AsTe2 [P-3m1, trigonal] by OFR2 (remark: doubtful: the k-mesh, or the interpolation on it, may be too coarse) => average DOS within approximately ±0.2 eV of the Fermi level 0.686 states/eV per atom, Fermi velocity averaged over the Fermi surface 9.040 10⁵ m/s
C12H24N2S2 [P-1, triclinic] by evGW@r2SCAN => computed band gap 5.34 eV
HgMo3 [Pm-3n, cubic] by PET-OMat-S (machine-learned potential) => elastic stiffness coefficient c11 291.5 GPa, elastic stiffness coefficient c12 166.6 GPa, elastic stiffness coefficient c44 -5.61 GPa
Pt4V [C2/m, monoclinic], on the lattice of VAu4 by DFT (PBEsol) => average DOS within approximately ±0.4 eV of the Fermi level 1.292 states/eV per atom
TiMn2P2 [I4/mmm] by optB88-vdW => average DOS within approximately ±0.2 eV of the Fermi level 0.952 states/eV per atom
monoclinic Cu2GeS3 [Cc], +3.38% shear strain between [001] and [010] by hybrid DFT (HSE06) => ⟨dNN⟩ 2.244 angstrom, smallest first-neighbour distance of germanium 2.183 angstrom, maximum first-shell Ge–neighbour separation r_max 2.331 angstrom
WCuO3F2 [P21/m, monoclinic] by BEEF-vdW => maximum local spin moment 0.683 μ_B
PtTiZr2Se8 [P2/m, monoclinic], at 2 GPa by r2SCAN+rVV10 => length of lattice vector a 6.231 angstrom, b-axis lattice constant 3.688 angstrom, c-axis lattice parameter 11.79 angstrom, volumetric mass density 6.480 g/cc, ⟨dNN⟩ 2.573 angstrom
TaHfCN [P3m1, trigonal], on the lattice of HfMoCN by OFR2 => average DOS within approximately ±0.2 eV of the Fermi level 0.424 states/eV per atom
Mo4IrPt2Ni [Amm2] by MACE-MPA-0 (machine-learned potential) => lowest optical phonon frequency at Γ (imaginary shown as negative) 67.33 cm-1
Nb3Cr [Immm] by AM05 (remark: doubtful: it includes the strain energy of another functional's geometry) => formation energy from the elements 0.09 eV per atom
CuRuW [I4mm, tetragonal], -2% biaxial strain in the (110) plane by r2SCAN+rVV10 => computed band gap 0.00 eV
V4RhPt [F-43m] by DFT (r2SCAN) => volumetric mass density 10.39 g/cc, ⟨dNN⟩ 2.554 angstrom, length of lattice vector a 6.844 angstrom, mean distance between the vanadium site and the 6 closest atoms 2.420 angstrom
TlSrO6I [P312, trigonal], -2% uniaxial strain along [1-100] by LAK => computed smallest valence-to-conduction band gap at the same k-point 2.477 eV
YNaRbCsCl6 [F-43m, cubic] by DFT (PBEsol) => computed band gap 5.06 eV
Os2TaMg [P4/mmm, tetragonal] by DFT (PBEsol) => lowest optical phonon frequency at Γ (imaginary shown as negative) 112.0 cm-1, R(589 nm) 51.84 %, 589 nm refractive index 4.733, extinction coefficient at 589 nm 2.538, 193 nm refractive index 1.457, extinction coefficient at 193 nm 2.873
Ga2STe2 [Imm2], -1.5% biaxial strain in the (100) plane by PET-OMAD-S+D3(BJ) (machine-learned potential) => mean atomic volume 25.3 A^3/atom
Pt7Ta6 [R-3m, rhombohedral] by DFT (r2SCAN) => B0 263 GPa
Nb3TiTa2C6 [P3m1, trigonal] by DFT (PBEsol) => average DOS within approximately ±0.4 eV of the Fermi level 0.445 states/eV per atom
SrSnO3 (strontium stannate) [R-3, rhombohedral] by rigid-ion Morse (force field) => VRH shear modulus G 51.05 GPa, VRH Young's modulus 132.7 GPa, elastic stiffness coefficient c11 204.3 GPa, elastic stiffness coefficient c12 91.48 GPa, elastic stiffness coefficient c13 67.04 GPa, elastic stiffness coefficient c33 152.9 GPa
IrPtCuAl3 [Cmmm] by PET-OMat-S (machine-learned potential) (remark: without LO-TO splitting) => highest phonon wavenumber at q = 0 (without LO–TO splitting) 364 cm-1
CdHgMg2Se4 [P31m, trigonal] by PBE0 => computed band gap 2.32 eV
CrCo [Pm-3m] by PBEsol+SOC (remark: doubtful) => average DOS within approximately ±0.4 eV of the Fermi level 0.983 states/eV per atom, maximum local spin moment 1.621 μ_B, maximum absolute local orbital moment 0.039 μ_B
Ir6MnTa [P4/mmm, tetragonal], spins up-up-down by WC => total magnetic moment per atom 0.11 μB/atom